Calculated properties

Formula, Space group, System, Method, Result
HfZr2CN2, I4mm, -, SevenNet-l3i5 (machine-learned potential), ΔE_f -1.50 eV per atom
MgSiO3, C2/m, "neutral Mg vacancy, 30-atom cell, from the pure elements", PBEsol, E_f 7.81 eV